Compound	System	Functional	Remark	Log10 of the rate of crossing the barrier in s⁻¹ (from the gas at 1 Torr, per free site, 400 °C)	Log10 of the rate of crossing the barrier in s⁻¹ (from the gas at 1 Torr, per free site, 600 °C)	Log10 of the rate of crossing the barrier in s⁻¹ (from the gas at 1 Torr, per free site, 800 °C)	Log10 of the rate of crossing the barrier in s⁻¹ (from the gas at 1 Torr, per free site, 1000 °C)
Cl-covered Si(001)-2×1, strained by +3.0% in its plane	reaction H(g) + Cl* → HCl(g) (abstraction by a radical) at a surface Si atom, 2.51 nm² cell	transition-state theory on HSE06-D3(BJ)//r2SCAN+rVV10 with a ωB97M-V cluster correction	r2SCAN+rVV10 missed its lab check on barriers	2.0	2.9	3.5	4.0